Simulation summary

Q: What does r2SCAN+rVV10 give for MgTe in Pmmn?
A: The Te 5s PDOS per atom integrated over occupied states is 1.9, the DOS-weighted average of E − E$_{VBM}$ over occupied Te 5s states is -9.94 eV, the Te 5p PDOS per atom integrated over occupied states is 5.3 and the DOS-weighted average of E − E$_{VBM}$ over occupied Te 5p states is -1.41 eV.

Q: What does r2SCAN+U give for K3Ca2PuO6 in C2/m?
A: The K 3p PDOS per atom integrated over occupied states is 6.0, the DOS-weighted average of E − E$_{VBM}$ over occupied K 3p states is -12.83 eV, the Pu 6d PDOS per atom integrated over occupied states is 1.6, the DOS-weighted average of E − E$_{VBM}$ over occupied Pu 6d states is -2.72 eV, the Pu 5f PDOS per atom integrated over occupied states is 4.6 and the DOS-weighted average of E − E$_{VBM}$ over occupied Pu 5f states is -1.45 eV.

Task: estimate the DFT-r2SCAN result for La$_{3}$PtGa$_{3}$ in C2/m.
Answer: Ga 4s PDOS per atom integrated over occupied states 1.2, occupied Ga 4s band centre relative to E$_{F}$ -6.04 eV, Ga 4p PDOS per atom integrated over occupied states 2.1 and occupied Ga 4p band centre relative to E$_{F}$ -1.81 eV

Q: What does DFT-r2SCAN give for stibiotantalite (TaSbO$_{4}$)?
A: The O 2p PDOS per atom integrated over occupied states is 4.9 and the DOS-weighted average of E − E$_{VBM}$ over occupied O 2p states is -2.98 eV.

Task: estimate the DFT-r2SCAN result for K2Tl2IrO6 in C2/m.
Answer: K 3p PDOS per atom integrated over occupied states 5.9, occupied K 3p band centre relative to E$_{F}$ -13.77 eV, Tl 6s PDOS per atom integrated over occupied states 1.0, occupied Tl 6s band centre relative to E$_{F}$ -5.51 eV, Tl 6p PDOS per atom integrated over occupied states 0.7 and occupied Tl 6p band centre relative to E$_{F}$ -4.25 eV

Q: What does DFT-r2SCAN give for PaOsPO in P4/nmm?
A: The P 3p PDOS per atom integrated over occupied states is 3.3, the DOS-weighted average of E − E$_{VBM}$ over occupied P 3p states is -5.33 eV, the O 2p PDOS per atom integrated over occupied states is 4.6 and the DOS-weighted average of E − E$_{VBM}$ over occupied O 2p states is -6.10 eV.

Task: estimate the DFT-r2SCAN result for La2Pd6As in C2/m.
Answer: As 4s PDOS per atom integrated over occupied states 1.5, occupied As 4s band centre relative to E$_{F}$ -11.88 eV, As 4p PDOS per atom integrated over occupied states 3.5 and occupied As 4p band centre relative to E$_{F}$ -4.11 eV

Task: estimate the DFT-r2SCAN result for ilmenite AgSbO$_{3}$ in R$\bar{3}$.
Answer: Ag 4d PDOS per atom integrated over occupied states 9.9, DOS-weighted average of E − E$_{VBM}$ over occupied Ag 4d states -1.34 eV, Sb 5s PDOS per atom integrated over occupied states 0.7, DOS-weighted average of E − E$_{VBM}$ over occupied Sb 5s states -8.90 eV, Sb 5p PDOS per atom integrated over occupied states 1.1 and DOS-weighted average of E − E$_{VBM}$ over occupied Sb 5p states -5.51 eV